r²SCAN run on Co3GeSi5 (P4/nmm) finished: width of the hyperbolic range of photon energy = 0.00 eV, chroma C* = 13, lightness L* = 61, redness a* = 3, yellowness b* = -12, least plasma energy over polarisations = 4.97 eV
r²SCAN run on LaNb2O6 (Pnma) finished: width of the hyperbolic range of photon energy = 0.21 eV, chroma C* = 7, lightness L* = 38, redness a* = -2, yellowness b* = -6, share of sunlight that a flat surface absorbs = 78 %
r²SCAN run on MgRhIn2 (Fm-3m) finished: width of the hyperbolic range of photon energy = 0.00 eV, chroma C* = 9, lightness L* = 75, redness a* = -4, yellowness b* = 8, least plasma energy over polarisations = 6.04 eV
r²SCAN run on Hf7C5Cl4 (P-3m1) finished: width of the hyperbolic range of photon energy = 0.40 eV, chroma C* = 8, lightness L* = 59, redness a* = 1, yellowness b* = 8, least plasma energy over polarisations = 0.20 eV
r²SCAN run on Cu8Al2Si (C2/m) finished: width of the hyperbolic range of photon energy = 0.00 eV, chroma C* = 4, lightness L* = 81, redness a* = 4, yellowness b* = 2, least plasma energy over polarisations = 6.81 eV
r²SCAN run on In2Bi3 (I-43d) finished: width of the hyperbolic range of photon energy = 0.00 eV, chroma C* = 4, lightness L* = 89, redness a* = -2, yellowness b* = 3, least plasma energy over polarisations = 2.76 eV
r²SCAN run on Ca8Mg2NiPt (P422) finished: width of the hyperbolic range of photon energy = 0.00 eV, chroma C* = 8, lightness L* = 86, redness a* = 1, yellowness b* = 8, least plasma energy over polarisations = 3.67 eV
r2SCAN+rVV10 run on NiAs-type NiTe (P63/mmc) finished: width of the hyperbolic range of photon energy = 0.00 eV, chroma C* = 21, lightness L* = 83, redness a* = 4, yellowness b* = 21, least plasma energy over polarisations = 5.31 eV
r²SCAN run on Li2Rh3Si5 (Ibam) finished: width of the hyperbolic range of photon energy = 0.00 eV, chroma C* = 5, lightness L* = 73, redness a* = 4, yellowness b* = 3, least plasma energy over polarisations = 2.10 eV
r²SCAN run on Mg2TiWN4 (I-4m2) finished: width of the hyperbolic range of photon energy = 0.92 eV, chroma C* = 12, lightness L* = 56, redness a* = 11, yellowness b* = 5, least plasma energy over polarisations = 1.94 eV
r²SCAN run on RhTe (R-3m) finished: width of the hyperbolic range of photon energy = 0.00 eV, chroma C* = 3, lightness L* = 83, redness a* = -2, yellowness b* = 3, least plasma energy over polarisations = 3.40 eV
r²SCAN run on Ca4Ti2Ta3N9 (P-3m1) finished: width of the hyperbolic range of photon energy = 0.08 eV, chroma C* = 5, lightness L* = 54, redness a* = -3, yellowness b* = -5, least plasma energy over polarisations = 2.86 eV
r²SCAN run on Sr3FeVReO9 (P6_3mc) finished: width of the hyperbolic range of photon energy = 0.00 eV, chroma C* = 4, lightness L* = 46, redness a* = -4, yellowness b* = 1, least plasma energy over polarisations = 0.11 eV
r²SCAN run on L12 Mg3In (Pm-3m) finished: width of the hyperbolic range of photon energy = 0.00 eV, chroma C* = 3, lightness L* = 92, redness a* = 3, yellowness b* = -1, least plasma energy over polarisations = 7.81 eV
r²SCAN run on NbP (I4_1md) finished: width of the hyperbolic range of photon energy = 0.00 eV, chroma C* = 4, lightness L* = 76, redness a* = 1, yellowness b* = 4, share of sunlight that a flat surface absorbs = 49 %
r²SCAN run on TaSe3 (P2_1/m) finished: width of the hyperbolic range of photon energy = 0.07 eV, chroma C* = 2, lightness L* = 71, redness a* = -2, yellowness b* = 1, share of sunlight that a flat surface absorbs = 59 %